| Crystal | Case | Functional | Remark | Result |
|---|---|---|---|---|
| Hf0.5Zr0.5O2 (polar orthorhombic, No. 29) doped with Y and W on 6.25% and 3.12% of the cation sites respectively | no applied stress, one quasirandom Zr15Hf14Y2WO64 supercell, single-domain homogeneous reversal by way of the T phase (P4_2/nmc) | DFT-r2SCAN | the same calculation in r2SCAN+rVV10 missed its lab check; real films switch at far lower fields | ideal coercive field from the steepest point of the switching energy profile, forward 11.6 MV/cm; theoretical intrinsic coercivity from the steepest slope of the polarization-reversal path, backward 10.0 MV/cm |
| Ga vacancy near the Al2O3/As-terminated In0.5Ga0.5As(001) interface | d = 8.3 Å from interface 1 on the In0.5Ga0.5As side, upper In0.5Ga0.5As (001) face with As termination contacting Al2O3, 4×As coordination | HISS | one site in one model; a metastable level in HSE06; not converged with the cell's size; a broken-symmetry spin state; the same calculation in HSE06 missed its lab check | (-1/-2) charge transition level above the VBM of In0.5Ga0.5As 0.35 eV |